Calculated properties

the gas-phase dissociative electron attachment e⁻ + ZrCl4(NMe3) → ZrCl4⁻ + NMe3; B2GP-PLYP-D3(BJ)//ωB97X-D3(BJ) (remark: not checked against measurements); thermochemical threshold at 0 K -0.39 eV
a 6-atom Ag cluster on TiN(111), with a full layer of O in the places of the next N, lowest heaped or upright form; r2SCAN+rVV10 (remark: an idealized termination); shortest Ag-Ag distance in the cluster 2.69 angstrom; shortest adsorbate–O(surface) distance 2.25 angstrom; overall charge state of the cluster from Bader charge analysis 1.41 e; cluster-projected net spin moment, Hirshfeld scheme 0.0 Bohr magnetons; adhesion energy from a single-point free-cluster reference at the supported geometry (positive if bound) 3.53 eV
elementary step BH2OC(CH3)(CHC(CH3)(O))* → BHOC(CH3)(CHC(CH3)(O))* + H* over the Mo(321) slab; harmonic transition-state theory on RPBE//rev-vdW-DF2; log10 of the forward rate constant in s⁻¹ at 200 °C 10.0; log10 of the forward rate constant in s⁻¹ at 300 °C 10.6; log10 of the forward rate constant in s⁻¹ at 400 °C 11.0; log₁₀(k_−1/s⁻¹), reverse step, per site with θ = 1 for each reacting adsorbate, T = 300 °C 4.0; reactive sticking coefficient at 300 °C (log10) 0.0
AgMo6S8 (space group R-3), r2SCAN structure; LAK + Boltzmann transport with a constant relaxation time (remark: the same calculation in r2SCAN missed its lab check on Hall coefficients for a constant mean free path); low-field ordinary Hall constant at 295 K for a field applied along the a direction (positive if hole-like) -2.32 ×10⁻¹⁰ m³/C; ordinary weak-field Hall coefficient at 295 K with the field along the c axis (negative for electron-like carriers) -1.14 ×10⁻¹⁰ m³/C; directionally averaged low-field Hall coefficient R_0 at T = 295 K -1.93 ×10⁻¹⁰ m³/C
the reaction CH2N* → CH2* + N* on Al/Rh-terminated RhAl(110); r2SCAN+rVV10//rev-vdW-DF2 (remark: not checked against measurements); ΔE_rxn (species adsorbed separately) 0.96 eV
AlN (space group P63mc), P_N at the (11-20) prismatic stacking fault, 1/2[1-101] shift, net charge 0 in units of the elementary charge; DFT (r2SCAN) (remark: not checked against measurements); segregation energy at the site closest to the fault plane (negative = bound) -0.561 eV
gaseous Ir(Me-amd)(CO)⁺, cation of: carbonyl(N,N'-dimethylacetamidinato)iridium; ωB97M-V//ωB97X-D3(BJ); multiplicity of the electronic ground state 2
V_O–N complex near the a-Al2O3/a-InGa3Zn2O8 interface, a-InGa3Zn2O8 side of interface 1, d = 0.3 Å; TASK (remark: one site in one model; the same calculation in HSE06 missed its lab check); thermodynamic transition level ε(0/-1) relative to the valence band maximum of amorphous InGa3Zn2O8 1.39 eV